According to HSE06-D3(BJ) on r²SCAN+rVV10 geometries, a stack of α-In2Se3-type Ga2Se3 (fourfold side up), α-In2Se3-type Ga2Se3 (fourfold side up) and α-In2Se3-type Ga2Se3 (fourfold side down) (bottom to top) in AcBbA BaCcB CaAbC stacking (stacking sequence read from the bottom up, capital letters denote anions) (remark: not checked against measurements) has a potential step ΔV (upper minus lower vacuum) of 1279.5 mV and an out-of-plane dipole moment per unit area P_2D (positive upward) of 11.329 pC/m.

At the HSE06-D3(BJ) on r²SCAN+rVV10 geometries level, a 5-layer stack of BN in Ab Bc Ca Ab Ba stacking (stacking sequence read from the bottom up, capital letters denote anions) (remark: not checked against measurements) shows a potential step ΔV (upper minus lower vacuum) of 349.2 mV and an out-of-plane dipole moment per unit area P_2D (positive upward) of 3.092 pC/m.

At the HSE06-D3(BJ) on r²SCAN+rVV10 geometries level, an antiparallel bilayer of CdI2-type ZnCl2 on H-MoTe2 midway between AbA BaC and AbA CbA stacking (registry given bottom first, anions in caps, strained to a shared lattice constant a) (remark: not checked against measurements) shows a potential step ΔV (upper minus lower vacuum) of 116.0 mV.

According to optB86b-vdW, a parallel bilayer of WS2 in AbA BcB stacking (at -4% biaxial strain, sites lettered from the bottom, anions in capitals) (remark: not checked against measurements) has a potential step ΔV (upper minus lower vacuum) of -42.8 mV, an interlayer shear mode frequency in the rigid-layer approximation of 16.3 cm⁻¹, an interlayer breathing frequency ω$_{LB}$ in the rigid-layer model of 28.4 cm⁻¹, an energy separation of the two uppermost valence bands at the K point of 48 meV and an avg. ESP at upper-layer atoms minus avg. ESP at lower-layer atoms of -40.8 mV.

At the HSE06-D3(BJ) on r²SCAN+rVV10 geometries level, an antiparallel bilayer of boron phosphide on MoS2 midway between AbA Ba and AbA Cb stacking (sites lettered from the bottom, anions in capitals, strained to a common lattice) (remark: not checked against measurements) shows a potential step ΔV (upper minus lower vacuum) of 150.0 mV.

According to optB86b-vdW, a two-layer WSe$_2$/MoSSe heterostack (bottom to top: WSe$_2$, then Se-Mo-S, on sites AbA BaB) (registry given bottom first, anions in caps, strained to a shared lattice constant a) (remark: not checked against measurements) has a potential step ΔV (upper minus lower vacuum) of -779.6 mV, an interlayer shear mode frequency in the rigid-layer approximation of 18.1 cm⁻¹ and an interlayer breathing frequency ω$_{LB}$ in the rigid-layer model of 30.1 cm⁻¹.

At the HSE06-D3(BJ) on r²SCAN+rVV10 geometries level, a WSe$_2$/MoSe$_2$/WSe$_2$ trilayer with AbA CaC AcA stacking (bottom to top) (registry given bottom first, anions in caps, strained to a shared lattice constant a) (remark: not checked against measurements) shows a potential step ΔV (upper minus lower vacuum) of 45.5 mV and an out-of-plane dipole moment per unit area P_2D (positive upward) of 0.403 pC/m.

At the HSE06-D3(BJ) on r²SCAN+rVV10 geometries level, a bilayer of GaSe-type In2SSe (Se-In-In-S from the bottom) on InSe in AbbA BccB stacking (registry given bottom first, anions in caps, strained to a shared lattice constant a) (remark: not checked against measurements) shows a potential step ΔV (upper minus lower vacuum) of -185.7 mV.